Computed values

We ran DD-r²SCANH with spin-orbit coupling on CuZn2GaS4 [I-4] and found that its E$_{g}$^dir − E$_{g}$ (DD-r2SCANH) is 0.00 eV.
We ran DD-r²SCANH with spin-orbit coupling on InGeTe$_{3}$ [P$\bar{3}$1m, No. 162] and found that its E$_{g}$^dir − E$_{g}$ (DD-r2SCANH) is 0.22 eV.
When Hf2TiO6 [P42/mnm] is calculated with DD-r²SCANH with spin-orbit coupling, the E$_{g}$^dir − E$_{g}$ (DD-r2SCANH) is 0.04 eV.
When PbAs$_{2}$O$_{6}$ [P$\bar{3}$1m, No. 162] is calculated with DD-r²SCANH with spin-orbit coupling, the E$_{g}$^dir − E$_{g}$ (DD-r2SCANH) is 0.37 eV.